- cubic cerium dioxide, iridium dopant on a cerium site: HSE06 hybrid DFT (remark: this charge state isn't settled) distance between Ir and its nearest neighbor O in the -1 charge state 1.88 Å, off-center distance of the Ir dopant, charge state -1 1.19 Å, distance between Ir and its nearest neighbor O in the -2 charge state 1.96 Å, off-center distance of the Ir dopant, charge state -2 1.28 Å, distance between Ir and its nearest neighbor O in the -3 charge state 2.01 Å, off-center distance of the Ir dopant, charge state -3 1.40 Å